Calculated properties

a-GaZnO (Ga:Zn = 1:1), O atom (bonded to 2 Ga and 1 Zn; 2.36 Å from the defect) at an O vacancy (charge +2; the missing O was bonded to 2 Ga and 1 Zn; nearest metals Zn at 1.8 Å, Ga at 2.0 Å, Ga at 2.4 Å, Ga at 3.0 Å and Zn at 3.2 Å) / r2SCAN meta-GGA (remark: not checked against measurements; a learned potential made the glass; without the cell's charged background, about 0.2 eV higher per unit of positive charge; with the core hole its sign may differ) / initial-state O 1s core-level shift (CLS) from the mean O binding energy in the defect-free film -0.03 eV / initial-state chemical shift of the O 1s XPS binding energy from the same atom's defect-free value 0.43 eV
a-InZnO (In:Zn = 2:1), O atom (bonded to 4 In; 3.46 Å from the defect) at interstitial H (charge +1; as a hydroxyl; nearest metals In at 2.6 Å, In at 2.6 Å, In at 2.7 Å, Zn at 2.8 Å and Zn at 2.9 Å) / r2SCAN meta-GGA (remark: not checked against measurements; a learned potential made the glass; without the cell's charged background, about 0.2 eV higher per unit of positive charge; with the core hole its sign may differ) / initial-state O 1s core-level shift (CLS) from the mean O binding energy in the defect-free film 0.06 eV / initial-state chemical shift of the O 1s XPS binding energy from the same atom's defect-free value 0.28 eV
amorphous multicomponent oxide with In, Ga and Zn cations in a mole ratio of 5:1:6, O atom (bonded to 1 In, 1 Ga and 2 Zn; 2.79 Å from the defect) at an O vacancy with one H 2.6 Å away (charge -1; as H on metal; the missing O was bonded to 2 In and 2 Zn; the metals nearest to the vacant site are In at 1.6 Å, In at 1.9 Å, Zn at 2.6 Å, Zn at 2.7 Å and Zn at 2.9 Å) / r2SCAN meta-GGA (remark: not checked against measurements; a learned potential made the glass; it may ionize in a larger cell; metals trap two of the electrons, and in HSE06 such forms are almost never as stable as charge +1; without the cell's charged background, about 0.2 eV higher per unit of positive charge; with the core hole its sign may differ) / initial-state O 1s core-level shift (CLS) from the mean O binding energy in the defect-free film -0.19 eV / initial-state chemical shift of the O 1s XPS binding energy from the same atom's defect-free value -0.03 eV
amorphous In-Ga-Zn oxide (In:Ga:Zn = 4:1:1), O atom (bonded to 1 In and 2 Ga; to 1 In and 3 Ga without the defect; 3.85 Å from the defect) at interstitial H (charge -1; as a hydroxyl; nearest metals In at 2.6 Å, In at 2.6 Å, In at 2.7 Å, Ga at 3.1 Å and In at 3.1 Å) / r2SCAN meta-GGA (remark: not checked against measurements; a learned potential made the glass; metals trap two of the electrons, and in HSE06 such forms are almost never as stable as charge +1; includes a lasting rearrangement of the glass; without the cell's charged background, about 0.2 eV higher per unit of positive charge; with the core hole its sign may differ) / initial-state O 1s core-level shift (CLS) from the mean O binding energy in the defect-free film 0.35 eV / initial-state chemical shift of the O 1s XPS binding energy from the same atom's defect-free value -0.45 eV
amorphous In-Ga oxide (In:Ga = 1:5), O atom (bonded to 1 In and 2 Ga; 3.99 Å from the defect) at an O vacancy (charge +2; the missing O was bonded to 1 In and 2 Ga; nearest metals In at 1.9 Å, Ga at 2.0 Å, Ga at 2.6 Å, Ga at 2.7 Å and In at 3.3 Å) / r2SCAN meta-GGA (remark: not checked against measurements; a learned potential made the glass; includes a lasting rearrangement of the glass; without the cell's charged background, about 0.2 eV higher per unit of positive charge; with the core hole its sign may differ) / initial-state O 1s core-level shift (CLS) from the mean O binding energy in the defect-free film -0.24 eV / initial-state chemical shift of the O 1s XPS binding energy from the same atom's defect-free value 0.05 eV
amorphous Ga2O3, O atom (bonded to 3 Ga; 2.90 Å from the defect) at interstitial H (charge -1; as a hydroxyl; nearest metals Ga at 2.5 Å, Ga at 2.6 Å, Ga at 3.1 Å, Ga at 3.1 Å and Ga at 3.2 Å) / r2SCAN meta-GGA (remark: not checked against measurements; a learned potential made the glass; metals trap two of the electrons; includes a lasting rearrangement of the glass; without the cell's charged background, about 0.2 eV higher per unit of positive charge; with the core hole its sign may differ) / initial-state O 1s core-level shift (CLS) from the mean O binding energy in the defect-free film -0.04 eV / initial-state chemical shift of the O 1s XPS binding energy from the same atom's defect-free value 0.08 eV
InGaZnO₄ quenched into the amorphous state at 3 K ps⁻¹, O atom (bonded to 1 In, 1 Ga and 2 Zn; 2.96 Å from the defect) at an O vacancy holding one H (charge -1; as H on metal; the missing O was bonded to 2 Ga and 2 Zn; nearest metals Ga at 1.6 Å, Zn at 1.7 Å, Zn at 2.0 Å, Ga at 2.5 Å and Zn at 3.4 Å) / r2SCAN meta-GGA (remark: not checked against measurements; a learned potential made the glass; it may ionize in a larger cell; metals trap two of the electrons, and in HSE06 such forms are almost never as stable as charge +1; without the cell's charged background, about 0.2 eV higher per unit of positive charge; with the core hole its sign may differ) / initial-state O 1s core-level shift (CLS) from the mean O binding energy in the defect-free film 0.09 eV / initial-state chemical shift of the O 1s XPS binding energy from the same atom's defect-free value -0.01 eV
amorphous In-Ga-Zn oxide (In:Ga:Zn = 1:4:1), O atom (bonded to 3 Ga; 3.41 Å from the defect) at interstitial H (charge +1; as a hydroxyl; nearest metals Ga at 2.3 Å, Ga at 2.4 Å, Ga at 2.7 Å, Ga at 3.0 Å and Ga at 3.0 Å) / r2SCAN meta-GGA (remark: not checked against measurements; a learned potential made the glass; without the cell's charged background, about 0.2 eV higher per unit of positive charge; with the core hole its sign may differ) / initial-state O 1s core-level shift (CLS) from the mean O binding energy in the defect-free film -0.19 eV / initial-state chemical shift of the O 1s XPS binding energy from the same atom's defect-free value -0.07 eV
amorphous In-Ga oxide (In:Ga = 1:1), O atom (bonded to 3 In and 1 Ga; 2.89 Å from the defect) at interstitial H (charge -1; as a hydroxyl; nearest metals In at 2.4 Å, Ga at 2.4 Å, Ga at 2.5 Å, Ga at 2.8 Å and Ga at 3.1 Å) / r2SCAN meta-GGA (remark: not checked against measurements; a learned potential made the glass; it may ionize in a larger cell; metals trap two of the electrons, and in HSE06 such forms are almost never as stable as charge +1; without the cell's charged background, about 0.2 eV higher per unit of positive charge; with the core hole its sign may differ) / initial-state O 1s core-level shift (CLS) from the mean O binding energy in the defect-free film 0.09 eV / initial-state chemical shift of the O 1s XPS binding energy from the same atom's defect-free value 0.33 eV
amorphous multicomponent oxide with In, Ga and Zn cations in a mole ratio of 1:3:2, O atom (of a hydroxyl; neighbours Ga at 2.05 Å (which has 3 O), Zn at 2.11 Å (4 O), In at 2.34 Å (6 O); H at 0.983 Å; 0.98 Å from the defect) at interstitial H (charge -1; as a hydroxyl; nearest metals Ga at 2.3 Å, Zn at 2.4 Å, Zn at 2.7 Å, In at 2.8 Å and Ga at 2.8 Å) / r2SCAN meta-GGA (remark: not checked against measurements; a learned potential made the glass; metals trap two of the electrons, and in HSE06 such forms are almost never as stable as charge +1; includes a lasting rearrangement of the glass; without the cell's charged background, about 0.2 eV higher per unit of positive charge; with the core hole its sign may differ) / initial-state O 1s core-level shift (CLS) from the mean O binding energy in the defect-free film 1.03 eV / initial-state chemical shift of the O 1s XPS binding energy from the same atom's defect-free value 1.09 eV
amorphous In-Ga oxide (In:Ga = 3:1), O atom (bonded to 4 In; 2.94 Å from the defect) at an O vacancy (charge +2; the missing O was bonded to 4 In; nearest metals In at 2.5 Å, In at 2.6 Å, In at 2.7 Å, In at 2.8 Å and Ga at 2.9 Å) / r2SCAN meta-GGA (remark: not checked against measurements; a learned potential made the glass; without the cell's charged background, about 0.2 eV higher per unit of positive charge; with the core hole its sign may differ) / initial-state O 1s core-level shift (CLS) from the mean O binding energy in the defect-free film 0.29 eV / initial-state chemical shift of the O 1s XPS binding energy from the same atom's defect-free value 0.16 eV
a-InGaO (In:Ga = 1:2), O atom (bonded to 2 In and 2 Ga; 3.45 Å from the defect) at an O vacancy holding two H (charge 0; as two H on metals; the missing O was bonded to 3 Ga; nearest metals Ga at 1.9 Å, Ga at 2.3 Å, Ga at 2.7 Å, Ga at 3.0 Å and Ga at 3.3 Å) / r2SCAN meta-GGA (remark: not checked against measurements; a learned potential made the glass; includes a lasting rearrangement of the glass; with the core hole its sign may differ) / initial-state O 1s core-level shift (CLS) from the mean O binding energy in the defect-free film -0.26 eV / initial-state chemical shift of the O 1s XPS binding energy from the same atom's defect-free value -0.06 eV